Computed values

r2SCAN run on Ir6SnPb5 [R32] finished: crystal density = 15.39 g cm⁻³, mean nearest-neighbour (NN) spacing = 2.725 Å, a-axis lattice constant = 7.126 Å, lattice parameter c = 16.99 Å, average bond length from Sn to its 6 closest atoms = 2.702 Å, average bond length from Pb to its 6 closest atoms = 2.779 Å
PET-MAD-S 1.6 (machine-learned potential) run on Na3AuI2 [I4/mmm] finished: arithmetic mean of the Voigt and Reuss shear moduli = 9.86 GPa, Young's modulus (Voigt–Reuss–Hill average) = 25.10 GPa, C11 = 31.94 GPa, C12 = 15.90 GPa, C13 = 7.47 GPa, C33 = 40.42 GPa
SevenNet-l3i5 (machine-learned potential) run on ordered Ag2Si0.5Ge0.5Te3 [Cm] finished: bulk modulus B0 = 36 GPa
r2SCAN run on ordered Cs0.25K0.5Li0.25Cl [Cmmm] finished: mean atomic volume = 29.6 Å³/atom
PET-MAD-S 1.6 (machine-learned potential) run on ordered GaP0.6As0.2Sb0.2 [R3m] finished: lowest optical phonon frequency at Γ (imaginary shown as negative) = 44.31 cm-1, lattice thermal conductivity (κxx + κyy + κzz)/3 at room temperature = 21.19 W m-1 K-1, in-plane (⊥ c) lattice thermal conductivity at room temperature = 25.28 W m-1 K-1, lattice thermal conductivity parallel to c (300 K) = 13.03 W m-1 K-1, average lattice thermal conductivity of the isotopically pure crystal at room temperature = 21.77 W m-1 K-1
RS-DDH run on In4Al3P7 [R3m] finished: calculated energy band gap = 1.99 eV
HSEsol run on Pt7Ni2 [P-31m], at 5 GPa finished: magnetization M = 0.48 μB/atom
SevenNet-l3i5 (machine-learned potential) run on Ti5In [P-62m] (remark: without LO-TO splitting) finished: highest-frequency Γ mode without LO–TO splitting = 193 cm-1